Computed values

PET-OMat-S (machine-learned potential) gives a neutral gallium vacancy in GaAlO3 (#161) (40-atom simulation cell, with respect to the elemental phases) a formation enthalpy of 8.4 eV.

DFT (PBE) gives KNa3Te2 (P-4m2) a transverse sound velocity vt of the polycrystalline aggregate of 1.679 km s⁻¹ and a Debye temperature (elastic) of 168.8 K.

SevenNet-l3i5 (machine-learned potential) gives GeSiO4 (#9) a ΔHf of -2.2 eV/atom.

DFT (PBEsol) predicts that Pt3AuAg (P-1) has an average distance from Pt to its 12 nearest neighbors of 2.805 Å.

rev-vdW-DF2 gives a free-standing 2D crystal of CrPt3Se8 (#10) (1-layer) a nearest-neighbor distance averaged over all atoms of 2.515 Å, a geometric thickness (center to center of the outermost atoms) of 2.911 Å, a lattice constant a of 3.662 Å and a lattice parameter b of 12.45 Å.

DFT (PBEsol) predicts that the (0001) surface of hcp Al (P63/mmc) (9.4 Å film) has a calculated bandgap of 0.0 eV. When bulk Al (Fm-3m) is measured, the band gap is 0 eV (a metal, no gap).

DFT (PBEsol) predicts that Ba2MgInGe2 (#25) has a lattice constant a of 4.608 Å, a lattice parameter b of 4.949 Å, a c lattice constant of 7.970 Å, a calculated density of 5.108 g/cm³, a nearest-neighbor distance averaged over all atoms of 2.960 Å and an average distance from Ge to its 3 nearest neighbors of 2.659 Å.

PBE+D3 gives the (111) surface of Al3Ag (Pm-3m) (7.0 Å film) a calculated bandgap of 0.0 eV.